DFT results

When the N_S–Nb_W complex in 2H-WS₂ (space group P6₃/mmc) (2H structure with measured lattice constants, Cs-symmetric defect in charge state 0) is calculated with PBEsol, the average distance between the defect N atom and 2 neighboring W atoms is 1.986 Å.